Compound; Case; Theory; Remark; Nuclear quadrupole interaction constant C_Q(¹¹⁵In) [MHz]
melt-quenched amorphous InGaZnO₄ (quench rate 270 K/ps); "In atom (bonded to 6 O; to 5 O without the defect; 3.84 Å from the defect) at an O vacancy holding two H (charge 0; as two H on metals; the missing O was bonded to 2 In and 1 Ga; nearest metals Ga at 1.8 Å, In at 2.3 Å, Zn at 2.8 Å, In at 2.9 Å and Zn at 3.5 Å)"; LAK on r²SCAN geometries; "such values missed their lab check, which had only other elements; a learned potential made the glass; includes a lasting rearrangement of the glass"; 194